Task: estimate the r2SCAN-D4//ωB97X-D3(BJ) result for the gas-phase dissociative electron attachment e⁻ + ZrCp2Me → ZrCp2⁻ + CH3 (remark: not checked against measurements).
Answer: thermodynamic energy threshold E_thr at 0 K 2.16 eV

Task: estimate the r2SCAN-D4//ωB97X-D3(BJ) result for the reaction C₃H₆(g) + e⁻ → C₂H₃(g) + CH₃⁺(g) + 2e⁻ (parent molecule: propene).
Answer: thermodynamic energy threshold E_thr at 0 K 14.10 eV

Task: estimate the CCSD(T)//ωB97X-D3(BJ) result for the gas-phase dissociative ionization e⁻ + [LiCl]2 → LiCl⁺ + LiCl + 2 e⁻ (remark: not checked against measurements).
Answer: thermodynamic energy threshold E_thr at 0 K 11.81 eV

Task: estimate the r2SCAN-D4//ωB97X-D3(BJ) result for the gas-phase dissociative electron attachment e⁻ + tBuCOOH → tBu + HOCO⁻ (parent molecule: pivalic acid) (remark: not checked against measurements).
Answer: thermodynamic energy threshold E_thr at 0 K 2.19 eV